Simulation summary

formula, symmetry, case, functional, result
BaThAs2, R-3m, -, HSE06, theoretical least direct gap 0.95 eV; density 6.79 g/cm³
N40PdTi39, "I4, No. 79", neutral missing N atom, r²SCAN, change of the net moment by a vacancy 0.00 μB
HoNi4Tl, "F-43m, No. 216", -, r²SCAN, shear modulus 58 GPa; Young's modulus 155 GPa
ordered Ba0.5Ca0.5Ir2, "P-3m1, No. 164", -, r²SCAN, surface energy of the lowest termination of the easiest face 0.34 J/m²; work function of the lowest termination of the easiest face 1.41 eV